Computed values

- monoclinic Ba2RhZn2 (space group C2/m): r²SCAN plasma frequency 2.59 eV, rms Fermi velocity 3.31 ×10⁵ m/s, resistivity times mean free path 27.4 ×10⁻¹⁶ Ω m², lowest plasma frequency 2.37 eV, highest plasma frequency 2.91 eV, resistivity times mean free path along best axis 22.6 ×10⁻¹⁶ Ω m²
- monoclinic AgAsPd6 (space group C2/m): r²SCAN plasma frequency 4.49 eV, rms Fermi velocity 4.74 ×10⁵ m/s, resistivity times mean free path 12.8 ×10⁻¹⁶ Ω m², lowest plasma frequency 4.23 eV, highest plasma frequency 4.64 eV, resistivity times mean free path along best axis 11.2 ×10⁻¹⁶ Ω m²
- tetragonal B2Hf2Ir (space group P4/mbm): r²SCAN plasma frequency 4.30 eV, rms Fermi velocity 5.11 ×10⁵ m/s, resistivity times mean free path 14.3 ×10⁻¹⁶ Ω m², lowest plasma frequency 3.23 eV, highest plasma frequency 5.89 eV, resistivity times mean free path along best axis 7.98 ×10⁻¹⁶ Ω m²
- Ti2MoNi (space group Fm-3m): r²SCAN plasma frequency 3.51 eV, rms Fermi velocity 3.71 ×10⁵ m/s, resistivity times mean free path 15.8 ×10⁻¹⁶ Ω m²
- Pd7Zn (space group I4/mmm): r²SCAN plasma frequency 5.14 eV, rms Fermi velocity 3.60 ×10⁵ m/s, resistivity times mean free path 8.73 ×10⁻¹⁶ Ω m², lowest plasma frequency 4.34 eV, highest plasma frequency 5.50 eV, resistivity times mean free path along best axis 7.65 ×10⁻¹⁶ Ω m²
- tetragonal Au12InPd3 (space group P4/mmm): r²SCAN plasma frequency 6.15 eV, rms Fermi velocity 9.73 ×10⁵ m/s, resistivity times mean free path 13.5 ×10⁻¹⁶ Ω m², lowest plasma frequency 5.88 eV, highest plasma frequency 6.29 eV, resistivity times mean free path along best axis 12.8 ×10⁻¹⁶ Ω m²
- hexagonal RhTaZn (space group P63/mmc): r²SCAN plasma frequency 5.62 eV, rms Fermi velocity 5.24 ×10⁵ m/s, resistivity times mean free path 9.12 ×10⁻¹⁶ Ω m², lowest plasma frequency 5.02 eV, highest plasma frequency 6.66 eV, resistivity times mean free path along best axis 7.18 ×10⁻¹⁶ Ω m²
- tetragonal CaPdSn2Zn (space group I-4m2): r²SCAN plasma frequency 5.18 eV, rms Fermi velocity 8.15 ×10⁵ m/s, resistivity times mean free path 15.5 ×10⁻¹⁶ Ω m², lowest plasma frequency 4.95 eV, highest plasma frequency 5.62 eV, resistivity times mean free path along best axis 12.6 ×10⁻¹⁶ Ω m²
- BaSr4Pd (space group C2/m): r²SCAN plasma frequency 1.78 eV, rms Fermi velocity 3.00 ×10⁵ m/s, resistivity times mean free path 50.7 ×10⁻¹⁶ Ω m², lowest plasma frequency 1.58 eV, highest plasma frequency 1.99 eV, resistivity times mean free path along best axis 42.6 ×10⁻¹⁶ Ω m²
- monoclinic Ga3MnY3 (space group C2/m): r²SCAN plasma frequency 2.13 eV, rms Fermi velocity 2.95 ×10⁵ m/s, resistivity times mean free path 34.8 ×10⁻¹⁶ Ω m², lowest plasma frequency 1.35 eV, highest plasma frequency 2.79 eV, resistivity times mean free path along best axis 21.0 ×10⁻¹⁶ Ω m²
- Rh2TaSn (space group I4/mmm): r²SCAN plasma frequency 3.64 eV, rms Fermi velocity 3.53 ×10⁵ m/s, resistivity times mean free path 14.8 ×10⁻¹⁶ Ω m², lowest plasma frequency 3.61 eV, highest plasma frequency 3.66 eV, resistivity times mean free path along best axis 14.0 ×10⁻¹⁶ Ω m²
- tetragonal ordered Ba0.25Ca0.75Au (space group P4/mmm): r²SCAN plasma frequency 4.97 eV, rms Fermi velocity 6.19 ×10⁵ m/s, resistivity times mean free path 13.0 ×10⁻¹⁶ Ω m², lowest plasma frequency 4.88 eV, highest plasma frequency 5.02 eV, resistivity times mean free path along best axis 12.8 ×10⁻¹⁶ Ω m²
- monoclinic Si2Sn5Sr4 (space group P2/m): r²SCAN plasma frequency 3.00 eV, rms Fermi velocity 4.85 ×10⁵ m/s, resistivity times mean free path 28.3 ×10⁻¹⁶ Ω m², lowest plasma frequency 2.64 eV, highest plasma frequency 3.38 eV, resistivity times mean free path along best axis 25.0 ×10⁻¹⁶ Ω m²
- cubic Ba6FIn2O (space group Fm-3m): r²SCAN+rVV10 plasma frequency 2.24 eV, rms Fermi velocity 2.58 ×10⁵ m/s, resistivity times mean free path 27.3 ×10⁻¹⁶ Ω m²
- trigonal BaEuO2Se2Zn2 (space group P3m1): r²SCAN plasma frequency 1.06 eV, rms Fermi velocity 2.00 ×10⁵ m/s, resistivity times mean free path 178 ×10⁻¹⁶ Ω m², lowest plasma frequency 0.29 eV, highest plasma frequency 1.28 eV, resistivity times mean free path along best axis 121 ×10⁻¹⁶ Ω m²
- La3MnS6 (space group Cmc21): r²SCAN+rVV10 plasma frequency 0.33 eV, rms Fermi velocity 0.76 ×10⁵ m/s, resistivity times mean free path 377 ×10⁻¹⁶ Ω m², lowest plasma frequency 0.28 eV, highest plasma frequency 0.37 eV, resistivity times mean free path along best axis 278 ×10⁻¹⁶ Ω m²
- MgZr3 (space group I4/mmm): r²SCAN plasma frequency 2.17 eV, rms Fermi velocity 2.38 ×10⁵ m/s, resistivity times mean free path 27.6 ×10⁻¹⁶ Ω m², lowest plasma frequency 2.08 eV, highest plasma frequency 2.21 eV, resistivity times mean free path along best axis 25.9 ×10⁻¹⁶ Ω m²
- ZrPdZn4 (space group P6/mmm): r²SCAN plasma frequency 4.38 eV, rms Fermi velocity 6.45 ×10⁵ m/s, resistivity times mean free path 17.6 ×10⁻¹⁶ Ω m², lowest plasma frequency 4.17 eV, highest plasma frequency 4.77 eV, resistivity times mean free path along best axis 15.1 ×10⁻¹⁶ Ω m²
- orthorhombic MgNi2Y (space group Amm2): r²SCAN plasma frequency 3.51 eV, rms Fermi velocity 3.82 ×10⁵ m/s, resistivity times mean free path 16.6 ×10⁻¹⁶ Ω m², lowest plasma frequency 2.51 eV, highest plasma frequency 3.99 eV, resistivity times mean free path along best axis 12.0 ×10⁻¹⁶ Ω m²
- ScRu5Ga4 (space group P4/mmm): r²SCAN plasma frequency 5.84 eV, rms Fermi velocity 4.48 ×10⁵ m/s, resistivity times mean free path 7.80 ×10⁻¹⁶ Ω m², lowest plasma frequency 4.74 eV, highest plasma frequency 6.32 eV, resistivity times mean free path along best axis 6.63 ×10⁻¹⁶ Ω m²
- orthorhombic La2SnZn2 (space group Cmmm): r²SCAN plasma frequency 3.54 eV, rms Fermi velocity 4.20 ×10⁵ m/s, resistivity times mean free path 17.6 ×10⁻¹⁶ Ω m², lowest plasma frequency 3.40 eV, highest plasma frequency 3.70 eV, resistivity times mean free path along best axis 14.9 ×10⁻¹⁶ Ω m²
- orthorhombic Co3RuV2 (space group Cmmm): r²SCAN plasma frequency 4.02 eV, rms Fermi velocity 3.16 ×10⁵ m/s, resistivity times mean free path 10.7 ×10⁻¹⁶ Ω m², lowest plasma frequency 3.20 eV, highest plasma frequency 5.30 eV, resistivity times mean free path along best axis 6.33 ×10⁻¹⁶ Ω m²
- orthorhombic Au2C2La5 (space group Pbam): r²SCAN plasma frequency 1.95 eV, rms Fermi velocity 2.28 ×10⁵ m/s, resistivity times mean free path 33.1 ×10⁻¹⁶ Ω m², lowest plasma frequency 1.74 eV, highest plasma frequency 2.10 eV, resistivity times mean free path along best axis 28.7 ×10⁻¹⁶ Ω m²
- tetragonal Mo5Nb2Ta (space group I4/mmm): r²SCAN plasma frequency 7.50 eV, rms Fermi velocity 8.35 ×10⁵ m/s, resistivity times mean free path 7.67 ×10⁻¹⁶ Ω m², lowest plasma frequency 7.00 eV, highest plasma frequency 7.74 eV, resistivity times mean free path along best axis 7.31 ×10⁻¹⁶ Ω m²